Simulation summary

rhombohedral intermetallic In<sub>2</sub>Al<sub>5</sub> (R-3m), (11-20) surface, 6.2 Å thin film
functional: DFT-PBE
work function: 4.10 eV

CuBi (P63/mmc), (11-20) surface, 4.3 Å film
functional: DFT-PBEsol
density of states within about 0.2 eV of the Fermi level: 0.319 states/eV per atom

monoclinic AgS (silver sulfide) (C2/c), (010) surface, 8.5 Å thin film
functional: PW91
surface energy: 0.73 J/m2

trigonal Co<sub>2</sub>AlSi<sub>2</sub> (cobalt aluminum silicide) (P-3m1)
functional: DFT-PBE
volume: 12.5 Å³/atom

trigonal Cd<sub>3</sub>SSe<sub>2</sub> (P-3m1), point defect In<sub>Cd</sub> (next to 6 Se), 1 in every 12 substituted
functional: DFT-PBE
substitution energy: -0.27 eV

tetragonal ordered Ga<sub>0.8</sub>Al<sub>0.2</sub>P (I-4m2)
functional: MACE-MPA-0+D3(BJ) (machine-learned potential)
formation energy: -0.45 eV/atom

orthorhombic intermetallic Ti<sub>2</sub>TaMo<sub>3</sub> (Cmmm), (010) surface, 4.6 Å thin film
functional: WC
density of states within about 0.2 eV of the Fermi level: 1.414 states/eV per atom

monoclinic CdMg<sub>5</sub>SeTe<sub>5</sub> (Cm)
functional: DFT-r2SCAN
remark: doubtful: it includes the strain energy of another functional's geometry
energy of mixing from Cd6SeTe5 and Mg6SeTe5 in the Cm structure: 3.607 meV/atom

monoclinic SSeW (Pm), point defect V<sub>Se</sub><sup>0</sup> (site 2 of 4), 24-atom cell, μ<sub>i</sub> = μ<sub>i</sub>(pure element)
functional: r2SCAN+D3(BJ)
formation energy: 3.27 eV

InSb3Te6 (Cm), sheet, 2 layers
functional: DFT-PBE
remark: doubtful
ionization potential: 4.76 eV

monoclinic SSeSn (C2/m), isolated sheet, 3 layers thick
functional: PBE+D3
electron affinity: 5.26 eV

GeSiCSn (P63mc), Ga substituting for Ge, 1 in 8
functional: DFT-r2SCAN
substitution energy: 0.26 eV